amorphous HfO₂ with a surface F density of 6.7 nm⁻², tricarbonyl(2,3-dimethylbutadiene)ruthenium adsorbed, 1.19 nm² cell, gas at 10 Pa by transition-state theory on ωB97M-V//r²SCAN+rVV10 (remark: not checked against measurements; one patch of a glass that a learned potential made; the slab has a lower form) => log10(θ) at adsorption-desorption equilibrium for the intact molecule, 250 °C, reactions ignored -4.4
bare TiN(100), MoO2Cl2 adsorbed on a full inhibitor layer of methanesulfonic acid (bound by MeSO3H → CH3SO3* + ½ H2; 5.6 per nm²), less one molecule per cell,, 1.78 nm² cell, gas at 10 Pa by transition-state theory on optB88-vdW//r²SCAN+rVV10 (remark: not checked against measurements; its electronic state is in doubt; with estimated vibrations) => log10(θ) at adsorption-desorption equilibrium for the intact molecule, 400 °C, reactions ignored -4.1
amorphous SiO₂ with 4.1 OH/nm², trihydrido(trimethylamine)aluminium adsorbed, 1.45 nm² cell, gas at 10 Pa by transition-state theory on HSE06-D3(BJ)//r²SCAN+rVV10 (remark: not checked against measurements; one patch of a glass that a learned potential made; the slab has a lower form) => log10(θ) at adsorption-desorption equilibrium for the intact molecule, 250 °C, reactions ignored -1.3
amorphous Al2O3 with 7.2 OH per nm², carrying the product of O-H* + RuCpEt(CO)2 → O-RuEt(CO)2* + CpH, H2 adsorbed, 1.11 nm² cell, gas at 10 Pa by transition-state theory on optB88-vdW//r²SCAN+rVV10 (remark: not checked against measurements; one patch of a glass that a learned potential made; the precursor's own reaction is doubtful; the slab has a lower form) => log10(θ) at adsorption-desorption equilibrium for the intact molecule, 250 °C, reactions ignored -7.3
W(110), with half a layer of O in threefold hollows (2×1), MoO2Cl2 adsorbed on a full inhibitor layer of (dimethylamino)trimethylsilane (bound by SiMe3(NMe2) → SiC3H9* + C2H6N*; 1.2 per nm²), 1.70 nm² cell, gas at 10 Pa by transition-state theory on rev-vdW-DF2//r²SCAN+rVV10 (remark: not checked against measurements; with estimated vibrations) => log10(θ) at adsorption-desorption equilibrium for the intact molecule, 400 °C, reactions ignored -1.8
Si(100)-(2×1), with one NH2 and one H on each dimer, and every NH2 on the same side of the row, tricarbonyl(2,3-dimethylbutadiene)ruthenium adsorbed, 1.18 nm² cell, gas at 10 Pa by transition-state theory on optB88-vdW//r²SCAN+rVV10 (remark: not checked against measurements) => log10(θ) at adsorption-desorption equilibrium for the intact molecule, 250 °C, reactions ignored -7.3
clean Ru(0001), tricarbonyl(trimethylenemethane)ruthenium adsorbed on a full inhibitor layer of p-toluidine (bound by toluidine → C7H8N* + ½ H2; 1.9 per nm²), less one molecule per cell,, 1.57 nm² cell, gas at 10 Pa by transition-state theory on rev-vdW-DF2//r²SCAN+rVV10 (remark: not checked against measurements; with estimated vibrations) => log10(θ) at adsorption-desorption equilibrium for the intact molecule, 250 °C, reactions ignored 0.0
clean Cu(111), (cyclopentadienyl)tris(dimethylamido)hafnium adsorbed on a full inhibitor layer of (dimethylamino)dimethyl(octyl)silane (bound by SiMe2(nOct)(NMe2) → SiC12H28N* + ½ H2; 1.3 per nm²), less one molecule per cell,, 1.48 nm² cell, gas at 10 Pa by transition-state theory on optB88-vdW//r²SCAN+rVV10 (remark: not checked against measurements; with estimated vibrations) => log10(θ) at adsorption-desorption equilibrium for the intact molecule, 250 °C, reactions ignored -0.8
β-Si3N4(0001) with 6.0 OH and 6.0 NH per nm², carrying the product of O-H* + Ru(dmpd)2 → O-Ru(dmpd)* + Hdmpd, H2 adsorbed, 1.50 nm² cell, gas at 10 Pa by transition-state theory on optB88-vdW//r²SCAN+rVV10 (remark: not checked against measurements; the precursor's own reaction is doubtful; the slab has a lower form) => log10(θ) at adsorption-desorption equilibrium for the intact molecule, 250 °C, reactions ignored -9.7